First-principles data

Crystal & Symmetry & Case & Functional & Remark & Result \\
\hline
SrCaAl4Si4 & P2/m & -3% biaxial strain in the (001) plane & MACE-MPA-0 (machine-learned potential) & - & E(ε) − E(0) 14.83 meV/atom; average of the two in-plane principal stresses (tension taken as positive) -3.804 GPa \\
Sc$_{4}$InN$_{5}$ & C2/m, #12 & uniaxially strained by -1.6% along [001] & PET-OMat-S+D3(BJ) (machine-learned potential) & - & E(ε) − E(0) 3.135 meV/atom; uniaxial stress (tension positive) -5.472 GPa \\
Hf$_{2}$Zr$_{4}$C$_{3}$N$_{3}$ & C2/m, #12 & +2.4% biaxial strain parallel to (100), zero out-of-plane strain & PET-OMAD-S (machine-learned potential) & - & E(ε) − E(0) 23.33 meV/atom; average of the two in-plane principal stresses (tension taken as positive) 12.18 GPa \\
InAlN2 & R-3m & +1% biaxial strain in the (0001) plane, other dimensions held & GGA-PBEsol & - & E(ε) − E(0) 3.260 meV/atom; average of the two in-plane principal stresses (tension taken as positive) 5.184 GPa \\
2H-LiNbS2 & P63/mmc & -2.4% uniaxial strain along [11-20] & CHGNet 0.3.0 (machine-learned potential) & - & E(ε) − E(0) 1.902 meV/atom; uniaxial stress (tension positive) -1.625 GPa \\
Sr$_{2}$GaTaO$_{6}$ & I4/m, #87 & uniaxially strained by -1% along [001] & GGA-PBEsol & - & E(ε) − E(0) 0.873 meV/atom; uniaxial stress (tension positive) -2.205 GPa \\
Sn5Ge7 & C2 & -1.5% biaxial strain in the (010) plane & GGA-PBEsol & - & E(ε) − E(0) 3.173 meV/atom; average of the two in-plane principal stresses (tension taken as positive) -1.301 GPa \\
HfTiO$_{4}$ & Pc, #7 & uniaxially strained by +1.5% along [001] & PET-OMat-S (machine-learned potential) & - & E(ε) − E(0) 2.267 meV/atom; uniaxial stress (tension positive) 4.365 GPa \\
HfZrO$_{4}$ & P2$_{1}$, #4 & under biaxial strain of -1.2% in the (001) plane & GGA-PBEsol & - & E(ε) − E(0) 4.338 meV/atom; average of the two in-plane principal stresses (tension taken as positive) -4.931 GPa \\
InGaAlP3 & Cm & -0.8% biaxial strain in the (100) plane & GFN1-xTB (tight binding) & - & E(ε) − E(0) 1.274 meV/atom; average of the two in-plane principal stresses (tension taken as positive) -1.097 GPa \\
TiSiO$_{4}$ & F$\bar{4}$3m, #216 & under biaxial strain of +0.75% in the (001) plane & rigid-ion Morse (force field) & - & E(ε) − E(0) 0.617 meV/atom; average of the two in-plane principal stresses (tension taken as positive) 0.658 GPa \\
Ge5Si & P3m1 & +2.25% biaxial strain in the (11-20) plane, other dimensions held & MACE-MPA-0 (machine-learned potential) & - & E(ε) − E(0) 12.28 meV/atom; average of the two in-plane principal stresses (tension taken as positive) 3.602 GPa \\
BN & P$\bar{6}$m2, #187 & under biaxial strain of +3% in the (0001) plane & rev-vdW-DF2 & - & E(ε) − E(0) 49.62 meV/atom; average of the two in-plane principal stresses (tension taken as positive) 28.29 GPa \\
EuGeN$_{2}$ & P3m1, #156 & under biaxial strain of +1% in the (0001) plane & PET-OMat-S (machine-learned potential) & - & E(ε) − E(0) 0.781 meV/atom; average of the two in-plane principal stresses (tension taken as positive) 0.755 GPa \\
WMoO6 & Cmcm & -3% biaxial strain in the (001) plane & GGA-PBEsol & doubtful & E(ε) − E(0) 30.93 meV/atom; average of the two in-plane principal stresses (tension taken as positive) -12.55 GPa \\
hcp La & P63/mmc & +3% biaxial strain in the (0001) plane, other dimensions held & PET-OMat-S (machine-learned potential) & - & E(ε) − E(0) 9.424 meV/atom; average of the two in-plane principal stresses (tension taken as positive) 1.292 GPa \\